Simulation summary

Q: What does DFT-r2SCAN give for BaCuIn2Sn in I4mm?
A: The plasma energy is 4.5 eV, the root mean square Fermi speed is 0.75 ×10⁶ m/s, the states of both spins at Fermi level is 0.36 per eV per atom, the electron phonon coupling lambda is 0.39, the transport electron phonon coupling is 0.38 and the phonon energy below which half of the transport coupling lies is 10 meV.

Task: estimate the r2SCAN+rVV10 result for zinc-blende indium monoarsenide (for T = 300 K).
Answer: median free path (heat carriers) 400 nm, median speed (heat carriers) 2.2 km/s and median lifetime (heat carriers) 170 ps

Q: What does DFT-r2SCAN give for Ge2Ir2Sm in P4/nmm, No. 129?
A: The superconducting gap without 4f moments is 0.43 meV, the gap spread without 4f moments is 38 %, the London penetration depth without 4f moments is 64 nm, the coherence length without 4f moments is 140 nm, the Sommerfeld coefficient with phonon enhancement is 9.7 mJ/(K² mol of formula units) and the states of both spins at Fermi level is 0.48 per eV per atom.

Q: What does DFT-r2SCAN give for FeOSe in P21/c, No. 14 (for T = 300 K)?
A: The frequency below which heat is carried (50%) is 51 cm-1 and the frequency below which heat is carried (90%) is 138 cm-1.